TiMo2CN2 (space group Cm) by SevenNet-l3i5 (machine-learned potential) => K0 261 GPa
LaCS (space group C2/m) by r²SCAN => lattice parameter a 8.628 angstrom, b-axis length 4.459 angstrom, lattice parameter c 7.008 angstrom, mass density 4.508 g/cm3, ⟨dNN⟩ 2.287 angstrom, average distance between S and its 4 nearest neighbours 2.857 angstrom
ZnPdLaSi2 (space group I-4m2) by HSE => density of electronic states g(E) within roughly 0.2 eV on either side of the Fermi level 0.191 states/eV per atom, G_VRH 68.16 GPa, VRH-averaged elastic modulus E 169.9 GPa, elastic stiffness c11 187.1 GPa, elastic stiffness c12 58.43 GPa, elastic stiffness c13 80.34 GPa
TlMgO6I (space group P312), at p = 16 GPa by LDA => lowest optical phonon frequency at Γ (imaginary shown as negative) 57.33 cm⁻¹
AlGa2Sb3 (space group Cm) by MACE-MPA-0 (machine-learned potential) => ΔEf -0.2 eV per atom
NaCsBr2 (space group R-3m), at p = 3 GPa by GGA-PBEsol => lowest optical phonon frequency at Γ (imaginary shown as negative) 76.89 cm⁻¹, average ε∞ 3.125, directionally averaged long-wavelength refractive index 1.768, extraordinary minus ordinary refractive index 0.047
In5P2Sb3 (space group Imm2) by r²SCAN (remark: without LO-TO splitting) => ω_max(Γ) 315 cm⁻¹
anti-ThCr2Si2-type BiLa2O2 by r2SCAN+D3(BJ) => density of electronic states g(E) within roughly 0.4 eV on either side of the Fermi level 0.158 states/eV per atom
ZnSr5O6 (space group C2/m) by MACE-MPA-0 (machine-learned potential) => K0 72 GPa
Hf2NbZn (space group P4/mmm) by HISS (remark: doubtful: it relaxed to a cell whose proportions differ from the given one's by over 8%) => average volume per atom 20 Å^3/atom
CH2ClF (Freon 31) (space group P21), at p = 1 GPa by HSE06+D3 => lowest optical phonon frequency at Γ (imaginary shown as negative) 57.11 cm⁻¹
SnCuLaS3 (space group P21/m), -1% biaxial strain parallel to (001) by GGA-PBEsol => average volume per atom 23 Å^3/atom
Li4OBr2 (space group I4/mmm) by r²SCAN => average volume per atom 15 Å^3/atom
AuFeSr2P2 (space group P-6m2) by HISS (remark: not the ground state; doubtful: the run may have ended in a false, metastable or unconverged electronic or spin state) => density of electronic states g(E) within roughly 0.2 eV on either side of the Fermi level 0.268 states/eV per atom, degree of spin polarisation around EF 12.07 %
NbTa5N6 (space group I4/mmm) by GGA-PBEsol => ΔEf -0.8 eV per atom
BaScZn4 (space group Pmmm) by GGA-PBEsol => density of electronic states g(E) within roughly 0.2 eV on either side of the Fermi level 0.710 states/eV per atom, G_VRH 25.91 GPa, VRH-averaged elastic modulus E 65.74 GPa, Voigt-Reuss-Hill Poisson ratio ν_VRH 0.269, longitudinal wave velocity of the polycrystalline aggregate 3.709 km/s, transverse elastic wave velocity in the polycrystal 2.087 km/s